Calculated properties

Formula, Symmetry, Case, Method, Theoretical energy gap [eV]
barium manganese tungsten oxide (BaMnWO6), "P312, trigonal", +2% strain applied along the [11-20] axis, HSEsol, 3.56